Simulation summary

Task: estimate the r²SCAN result for the recoil ejection of TiO from the surface of TiN(100) in which 11.2 N per nm² have been replaced by O, from an initially bare slab (kick along the outward normal to the group TiO as a whole with ligands that it shared with its neighbours, which has 4 Ti-O and 3 O-Ti bonds to the surface and whose Ti lies 0.88 Å below the highest atom, 0.71 nm² cell at 0 K).
Answer: mean Ti-O bond length between it and the substrate before the kick 2.17 Å, mean O-Ti bond length between it and the substrate before the kick 2.12 Å, intragroup Ti-O bond length before the kick 2.06 Å, total Bader charge of the group before recoil 0.09 e, QTAIM charge of the kicked Ti atom prior to the kick 1.43 e and mean Bader charge ⟨q_O⟩ of its bonding partners before the recoil -1.42 e